Computed values

At the r2SCAN+U and HSE06 level, monoclinic CoGa2F9 in C2/m shows an electronic dielectric constant of 2.20, an ionic part of the relative permittivity of 4.57, an optical index n of 1.48, a Δn of 0.040, a reflectance R (hν < E_g) of 0.038 and an electronic polarizability volume of 11.0 Å³ per formula unit.
According to DFT-HSE06, Sr2Bi2O5 in Pnma has an electronic dielectric constant of 3.94, an optical index n of 1.98, a Δn of 0.153, a reflectance R (hν < E_g) of 0.109 and an electronic polarizability volume of 20.2 Å³ per formula unit.
According to DFT-r2SCAN, rhombohedral Ga4B6O15 in R3 has an electronic dielectric constant of 2.78, an ionic part of the relative permittivity of 3.47, an optical index n of 1.67, a Δn of 0.062, a reflectance R (hν < E_g) of 0.062 and an electronic polarizability volume of 23.7 Å³ per formula unit.
According to r2SCAN+rVV10 and HSE06, cubic cesium europium chloride has an electronic dielectric constant of 2.66, an optical index n of 1.63, a Δn of 0.000, a reflectance R (hν < E_g) of 0.057, an electronic polarizability volume of 14.8 Å³ per formula unit and a wavenumber of the highest-lying longitudinal polar phonon of 276 cm^-1.
At the DFT-r2SCAN level, rhombohedral LuCuO2 in R-3m shows an electronic dielectric constant of 4.80, an ionic part of the relative permittivity of 5.72, an optical index n of 2.19, a Δn of 0.178, a reflectance R (hν < E_g) of 0.139 and an electronic polarizability volume of 7.72 Å³ per formula unit.
At the DFT-HSE06 level, rhombohedral Ba4Mn3HfO12 in R-3m shows an electronic dielectric constant of 4.84, an optical index n of 2.20, a Δn of 0.210, a reflectance R (hν < E_g) of 0.141 and an electronic polarizability volume of 35.8 Å³ per formula unit.
According to r2SCAN and r2SCAN+rVV10, orthorhombic Ba2MgP2 in Ibam has an electronic dielectric constant of 7.61, an ionic part of the relative permittivity of 12.3, an optical index n of 2.76, a Δn of 0.205, a reflectance R (hν < E_g) of 0.219 and an electronic polarizability volume of 24.4 Å³ per formula unit.
At the DFT-r2SCAN level, Ba3AgBiO6 in R-3c shows an electronic dielectric constant of 4.33, an ionic part of the relative permittivity of 12.2, an optical index n of 2.08, a Δn of 0.099, a reflectance R (hν < E_g) of 0.123 and an electronic polarizability volume of 24.2 Å³ per formula unit.
At the DFT-r2SCAN level, BaPO3F in P21/c shows an electronic dielectric constant of 2.60, an ionic part of the relative permittivity of 6.38, an optical index n of 1.61, a Δn of 0.014, a reflectance R (hν < E_g) of 0.055 and an electronic polarizability volume of 7.49 Å³ per formula unit.
At the DFT-r2SCAN level, rhombohedral CaZn2TeO6 in R3 shows an electronic dielectric constant of 3.81, an ionic part of the relative permittivity of 11.8, an optical index n of 1.95, a Δn of 0.040, a reflectance R (hν < E_g) of 0.104 and an electronic polarizability volume of 13.6 Å³ per formula unit.
According to DFT-r2SCAN, orthorhombic Ca2TiO4 in Pnma has an electronic dielectric constant of 3.26, an ionic part of the relative permittivity of 5.10, an optical index n of 1.81, a Δn of 0.078, a reflectance R (hν < E_g) of 0.083 and an electronic polarizability volume of 10.6 Å³ per formula unit.
According to DFT-HSE06, Cu2MoSe4 in I-42m has an electronic dielectric constant of 7.39, an optical index n of 2.72, a Δn of 0.334, a reflectance R (hν < E_g) of 0.214 and an electronic polarizability volume of 26.4 Å³ per formula unit.
According to r2SCAN and HSE06, triclinic BaAgW2O8 in P-1 has an electronic dielectric constant of 4.62, an ionic part of the relative permittivity of 10.1, an optical index n of 2.15, a Δn of 0.635, a reflectance R (hν < E_g) of 0.133 and an electronic polarizability volume of 23.9 Å³ per formula unit.
According to DFT-HSE06, tetragonal BaSr2CaSb2O in I4mm has an electronic dielectric constant of 7.28, an optical index n of 2.70, a Δn of 0.061, a reflectance R (hν < E_g) of 0.211 and an electronic polarizability volume of 34.8 Å³ per formula unit.
According to DFT-r2SCAN, Hf2ON2 in I4/mmm has an electronic dielectric constant of 4.94, an ionic part of the relative permittivity of 7.19, an optical index n of 2.22, a Δn of 0.372, a reflectance R (hν < E_g) of 0.144 and an electronic polarizability volume of 11.7 Å³ per formula unit.
According to r2SCAN and r2SCAN+rVV10, tetragonal C12H8CdN2O4S in P-42_1m (remark: has imaginary modes) has an electronic dielectric constant of 2.88, an optical index n of 1.70, a Δn of 0.421, a reflectance R (hν < E_g) of 0.067, an electronic polarizability volume of 31.0 Å³ per formula unit and a wavenumber of the highest-lying longitudinal polar phonon of 3216 cm^-1.